Simulation summary

C26H32N4O8Zn (No. 2)
functional: r²SCAN+rVV10
m_e* (DOS): 5.5 m_0
300 K effective density of conduction-band states N_C: 3.3e+20 cm^-3
splitting between the lowest and second-lowest conduction bands: 0.12 eV
effective mass (holes): 21 m_0
hole density-of-states effective mass: 12 m_0
effective density of states at the valence band edge at 300 K: 1.1e+21 cm^-3

Ca4AcO(BO3)3 (No. 8)
functional: r²SCAN
m_e* (DOS): 0.58 m_0
300 K effective density of conduction-band states N_C: 1.1e+19 cm^-3
splitting between the lowest and second-lowest conduction bands: 0.63 eV
effective mass (holes): 2.2 m_0
hole density-of-states effective mass: 2.3 m_0
effective density of states at the valence band edge at 300 K: 8.6e+19 cm^-3

Rb2TlGaF6 (Fm-3m)
functional: r²SCAN
m_e* (DOS): 2.1 m_0
300 K effective density of conduction-band states N_C: 7.7e+19 cm^-3
splitting between the lowest and second-lowest conduction bands: 1.29 eV
effective mass (holes): 1.5 m_0
hole density-of-states effective mass: 4.5 m_0
effective density of states at the valence band edge at 300 K: 2.4e+20 cm^-3

FeNbO4 (Pnc2)
functional: r²SCAN+U
m_e* (DOS): 12 m_0
300 K effective density of conduction-band states N_C: 1.1e+21 cm^-3
energy separation to the next conduction band of the same spin: 0.00 eV
effective mass (holes): 1.9 m_0
hole density-of-states effective mass: 3.3 m_0
effective density of states at the valence band edge at 300 K: 1.5e+20 cm^-3

Rb3Ba2UO6 (No. 12)
functional: r²SCAN+U
m_e* (DOS): 3.4 m_0
300 K effective density of conduction-band states N_C: 1.6e+20 cm^-3
energy separation to the next conduction band of the same spin: 0.15 eV
energy distance to the bottom of the conduction band of opposite spin: 0.01 eV
hole density-of-states effective mass: 18 m_0
effective density of states at the valence band edge at 300 K: 1.9e+21 cm^-3

RbTaS3 (No. 11)
functional: r²SCAN+rVV10
m_e* (DOS): 1.4 m_0
300 K effective density of conduction-band states N_C: 4.3e+19 cm^-3
splitting between the lowest and second-lowest conduction bands: 1.28 eV
effective mass (holes): 0.92 m_0
hole density-of-states effective mass: 1.8 m_0
effective density of states at the valence band edge at 300 K: 6.1e+19 cm^-3

Ca4P2Se (No. 227)
functional: r²SCAN+rVV10
m_e* (DOS): 0.49 m_0
300 K effective density of conduction-band states N_C: 8.6e+18 cm^-3
splitting between the lowest and second-lowest conduction bands: 0.93 eV
effective mass (holes): 2.4 m_0
hole density-of-states effective mass: 19 m_0
effective density of states at the valence band edge at 300 K: 2.1e+21 cm^-3

Tl3F4 (No. 166)
functional: r²SCAN
m_e* (DOS): 6.1 m_0
300 K effective density of conduction-band states N_C: 3.7e+20 cm^-3
splitting between the lowest and second-lowest conduction bands: 1.16 eV
effective mass (holes): 7.3 m_0
hole density-of-states effective mass: 13 m_0
effective density of states at the valence band edge at 300 K: 1.1e+21 cm^-3

NH4GaF4 (I4/mcm)
functional: r²SCAN+rVV10
m_e* (DOS): 0.52 m_0
300 K effective density of conduction-band states N_C: 9.3e+18 cm^-3
splitting between the lowest and second-lowest conduction bands: 3.00 eV
effective mass (holes): 6.5 m_0
hole density-of-states effective mass: 8.4 m_0
effective density of states at the valence band edge at 300 K: 6.1e+20 cm^-3

KCdP (P4/nmm)
functional: r²SCAN+rVV10
m_e* (DOS): 0.16 m_0
300 K effective density of conduction-band states N_C: 1.6e+18 cm^-3
splitting between the lowest and second-lowest conduction bands: 0.08 eV
effective mass (holes): 0.57 m_0
hole density-of-states effective mass: 2.8 m_0
effective density of states at the valence band edge at 300 K: 1.2e+20 cm^-3

In2HfF6 (P-3m1)
functional: r²SCAN
m_e* (DOS): 1.1 m_0
300 K effective density of conduction-band states N_C: 3e+19 cm^-3
splitting between the lowest and second-lowest conduction bands: 2.23 eV
effective mass (holes): 0.34 m_0
hole density-of-states effective mass: 0.51 m_0
effective density of states at the valence band edge at 300 K: 9.2e+18 cm^-3

C12H13NO3S (No. 4)
functional: r²SCAN+rVV10
m_e* (DOS): 7.0 m_0
300 K effective density of conduction-band states N_C: 4.6e+20 cm^-3
splitting between the lowest and second-lowest conduction bands: 0.00 eV
effective mass (holes): 21 m_0
hole density-of-states effective mass: 11 m_0
effective density of states at the valence band edge at 300 K: 9.3e+20 cm^-3